Computed values

LaYTe3 [Pnma], carriers: holes | HSE06 | hole mass in HSE06, in the lightest direction: 0.52 mₑ | hole mass in HSE06, in the heaviest direction: 1.07 mₑ | assured density-of-states mass of the holes in HSE06: 0.64 mₑ | complexity factor of the holes in HSE06: 1.0 | assured complexity factor of the holes in HSE06: 1.0 | least vertical distance from the holes' band to the next, near its edge, in HSE06: 0.18 eV
pyrite-type CdS2, carriers: holes | HSE06 | hole mass in HSE06, in the lightest direction: 0.55 mₑ | hole mass in HSE06, in the heaviest direction: 0.55 mₑ | assured density-of-states mass of the holes in HSE06: 1.45 mₑ | complexity factor of the holes in HSE06: 4.3 | assured complexity factor of the holes in HSE06: 4.3 | least vertical distance from the holes' band to the next, near its edge, in HSE06: 0.00 eV
CuGeAsSe [Pca2_1], carriers: holes | HSE06 | hole mass in HSE06, in the lightest direction: 0.21 mₑ | hole mass in HSE06, in the heaviest direction: 1.00 mₑ | assured density-of-states mass of the holes in HSE06: 0.41 mₑ | complexity factor of the holes in HSE06: 1.0 | assured complexity factor of the holes in HSE06: 1.0 | least vertical distance from the holes' band to the next, near its edge, in HSE06: 0.11 eV